Within SG4, CaAu2GaGe in I4mm is found to have a density of states within about 0.2 eV of the Fermi level of 0.394 states/eV per atom.
Co2Al2Si in P-3m1, No. 164 (uniaxial [0001] strain of +2%) was studied in r2SCAN meta-GGA, where its density of states within about 0.2 eV of the Fermi level equals 0.589 states/eV per atom, its energy relative to the unstrained cell equals 4.170 meV/atom and its uniaxial stress, positive in tension equals 5.229 GPa.
SrAg2GaSn in I4mm, No. 107 was studied in DFT (PBEsol), where its density of states within about 0.2 eV of the Fermi level equals 0.434 states/eV per atom, its Drude plasma energy (mean over directions) equals 5.473 eV, its Drude plasma energy (in the basal plane) equals 4.932 eV, its Drude plasma energy (along c) equals 6.418 eV, its resistivity times mean free path, ρλ (mean over directions) equals 13.60 10⁻¹⁶ Ω m² and its resistivity times mean free path, ρλ (in the basal plane) equals 15.38 10⁻¹⁶ Ω m².
AuGeBi in P3m1, No. 156 was studied in HSE06 hybrid DFT, where its density of states within about 0.2 eV of the Fermi level equals 0.412 states/eV per atom, its mean Fermi velocity equals 11.47 10⁵ m/s, its shear modulus (Hill average) equals 12.60 GPa, its Young's modulus (Hill average) equals 34.41 GPa, its elastic constant C11 equals 57.09 GPa and its elastic constant C12 equals 27.45 GPa.
Within r²SCAN+SOC, ZrZnSn2 in P4/mmm, No. 123 (lattice parameters set to ZrZnAl2 values) is found to have a density of states within about 0.2 eV of the Fermi level of 0.419 states/eV per atom and a mean Fermi velocity of 7.391 10⁵ m/s.
Within DFT-LDA, CuZn3Te4 in P-43m, No. 215 (-1% (110) biaxial strain) is found to have a density of states within about 0.2 eV of the Fermi level of 0.452 states/eV per atom, an energy relative to the unstrained cell of 1.352 meV/atom and a mean in-plane stress, positive in tension of -0.877 GPa.
YPd2Al in R-3m, No. 166 was studied in optB88-vdW, where its density of states within about 0.2 eV of the Fermi level equals 0.529 states/eV per atom and its mean Fermi velocity equals 6.037 10⁵ m/s.
Within HSE06 hybrid DFT, Ti3AlB4 in Pmmm is found to have a density of states within about 0.2 eV of the Fermi level of 0.292 states/eV per atom.
ZrTaSnSe6 in P3m1, No. 156 was studied in r²SCAN+D3(BJ), where its density of states within about 0.2 eV of the Fermi level equals 0.292 states/eV per atom.
Within DFT-LDA, ordered Al2As0.5Sb0.5Bi in P2/m, No. 10 (external pressure of 0.5 GPa) is found to have a density of states within about 0.2 eV of the Fermi level of 0.436 states/eV per atom.
Within HSE06 hybrid DFT, V4Mo in R-3m, No. 166 (external pressure of 16 GPa) is found to have a density of states within about 0.2 eV of the Fermi level of 0.910 states/eV per atom.
SrRhGe3 in I4mm, No. 107 was studied in r²SCAN+SOC, where its density of states within about 0.2 eV of the Fermi level equals 0.343 states/eV per atom.
RhPdCuAl in F-43m, No. 216 (external pressure of 6 GPa) was studied in DFT (PBEsol), where its density of states within about 0.2 eV of the Fermi level equals 0.274 states/eV per atom and its mean Fermi velocity equals 6.301 10⁵ m/s.
2H-NbS2 in P63/mmc (+3% uniaxial strain along [11-20]) was studied in DFT-LDA, where its density of states within about 0.2 eV of the Fermi level equals 0.936 states/eV per atom, its energy relative to the unstrained cell equals 8.341 meV/atom and its uniaxial stress, positive in tension equals 4.868 GPa.
Zr6AlO in R-3 was studied in DFT (PBEsol), where its density of states within about 0.2 eV of the Fermi level equals 0.922 states/eV per atom, its shear modulus (Hill average) equals 40.55 GPa, its Young's modulus (Hill average) equals 108.9 GPa, its elastic constant C11 equals 175.7 GPa, its elastic constant C12 equals 81.36 GPa and its elastic constant C13 equals 80.49 GPa.
Ba2As in I4/mmm, No. 139 (-1.5% (100) biaxial strain) was studied in DFT-LDA, where its density of states within about 0.2 eV of the Fermi level equals 0.621 states/eV per atom.